DFT results

With DFT (PBEsol), we obtain for IrTaTi2 in P4_2/mmc a density of states within about 0.2 eV of the Fermi level of 1.035 states/eV per atom and an energy relative to the Ama2 structure of 5.93 meV/atom.
Calculations on MnCo2Pd5 in Cmmm with DFT (PBEsol) yield a density of states within about 0.2 eV of the Fermi level of 0.962 states/eV per atom, a spin polarisation near the Fermi level of -57.49 % and a largest spin moment on one atom of 3.627 μB.
Calculations on sulfur (S) in P2_1/c (-1% biaxial strain parallel to (010)) with HSE06+D3(BJ) yield a calculated smallest direct gap of 3.376 eV.
Calculations on PtHfCa4O8 in P2/m (-4.5% biaxial strain parallel to (010)) with r2SCAN meta-GGA yield a reflectance at 589 nm of 15.20 %, a refractive index at 589 nm of 2.278, an extinction coefficient at 589 nm of 0.017, a refractive index at 193 nm of 2.270 and an extinction coefficient at 193 nm of 0.633.
With sX-LDA, we obtain for VTi2S2Se4 in P3m1 a calculated band gap of 0.00 eV.
Calculations on HfZr4SiN2 in P-6m2 with mBEEF yield a density of states within about 0.2 eV of the Fermi level of 0.573 states/eV per atom.
With r2SCAN meta-GGA, we obtain for TiSiC2 in R3m (R3m atomic arrangement with 38% mixed pairs) (remark: doubtful) a hole mass (harmonic mean over directions) of 0.761 m_e.
Calculations on Co2TaMg in Fm-3m with N12 yield a volume of 13.2 Å³/atom.
Calculations on PtNi7 in P-6m2 (-1.2% biaxial strain in the (0001) plane) with r2SCAN meta-GGA yield a net magnetic moment of 0.67 μB/atom.
With PET-OMat-S (machine-learned potential), we obtain for Sn4Ag2Pt in C2/m a volume of 23.2 Å³/atom.
With r2SCAN meta-GGA, we obtain for PbTl2F2I4 in I4/mmm a mean electron effective mass of 0.29 m_e.
Calculations on BiCu3O4 in P6_3/mmc with rev-vdW-DF2 (remark: doubtful) yield a spin polarisation near the Fermi level of -29.99 %.
Calculations on Zn3La2Si in Fmmm with r2SCAN meta-GGA yield a formation energy of -0.53 eV/atom.
With HSE06 hybrid DFT, we obtain for Cu2La2O5 in Pbam (-1.6% biaxial strain parallel to (100)) a density of states within about 0.4 eV of the Fermi level of 0.181 states/eV per atom, an energy relative to the unstrained cell of 3.079 meV/atom and a mean in-plane stress, positive in tension of -2.393 GPa.
With BEEF-vdW, we obtain for Gd4BiSbN4 in P4/mmm a calculated band gap of 0.00 eV.
With r2SCAN meta-GGA, we obtain for Ga3Ag4 in I4mm a formation energy of 0.07 eV/atom.